Simulation summary

* Si(100)-(2×1), with one H on each dimer atom versus amorphous SiO2 with 4.1 OH per nm², initial uptake of HfCl4 after the inhibitor acetic acid (100 Pa; a layer with a one-molecule gap in each cell wherever it stays), precursor at 10 Pa: transition-state theory on r2SCAN+rVV10 (no better than guessing on published processes) (remark: this method missed its lab check on sticking probabilities; first steps on ideal surfaces, not a film's selectivity; one patch of a glass that a learned potential made; the limits are for a further step that takes 1 s or no time; the slab has a lower form; this approach missed its lab check on selectivity; uptake on SiO2 may be too low) lower limit of log10 of the uptake rate on H-terminated Si over that on SiO2 (150 °C) -20.1, lower limit of log10 of the uptake rate on H-terminated Si over that on SiO2 (250 °C) -16.9, upper limit of log10 of the uptake rate on H-terminated Si over that on SiO2 (150 °C) -13.7, upper limit of log10 of the uptake rate on H-terminated Si over that on SiO2 (250 °C) -11.7